Computed values

When tetragonal GeCO4 [P4/nbm, tetragonal] is calculated with DFT-LDA (remark: doubtful: it includes the strain energy of another functional's geometry), the formation energy is -1.04 eV per atom.